| formula | symmetry | theory | principal component of the electric field gradient at the rubidium site [×10²¹ V/m²] | ηQ(Rb) | magnitude of e²qQ/h at the Rb site [MHz] | max. NQR freq. (Rb) [MHz] | principal component of the electric field gradient at the tantalum site [×10²¹ V/m²] | ηQ(Ta) |
|---|---|---|---|---|---|---|---|---|
| Rb₂TaPo₃O₁₂ | R-3m | DFT (r2SCAN) | -0.23 | 0.00 | 0.745 | 0.373 | -2.36 | 0.00 |